Simulation summary

compound; system; theory; remark; initial-state contribution to the Ga 1s binding energy shift from the average over Ga atoms in the defect-free film [eV]; ΔEB(Ga 1s, initial state) with respect to the same site in the defect-free cell [eV]
amorphous InGaZnO_x (In/Ga/Zn molar ratio 1/4/1); "Ga atom (bonded to 4 O; 3.04 Å from the defect) at interstitial H (charge +1; as a hydroxyl; nearest metals Ga at 2.3 Å, In at 2.8 Å, Ga at 3.0 Å, Zn at 3.1 Å and Ga at 3.2 Å)"; r²SCAN; "not checked against measurements; a learned potential made the glass; includes a lasting rearrangement of the glass; without the cell's charged background, about 0.2 eV higher per unit of positive charge; with the core hole its sign may differ"; 0.18; 0.06